Computed values

At the DFT (PBEsol) level, Al1 Cd1 O4 Sc1 (R3m) shows a formation energy of -2.64 eV per atom.
At the SCAN level, Al1 O6 Sc1 Sr2 (Fm3̄m) shows a volume of 12.2 Å³ per atom.
According to rVV10, Al4 S4 Se1 Te1 (Cm) has a lowest optical phonon at the zone centre (negative if imaginary) of 40.09 cm⁻¹.
At the DFT (PBEsol) level, F1 O1 Sr1 (C2/m) (same cell size and shape as CaOF) shows a static dielectric constant of 5.9.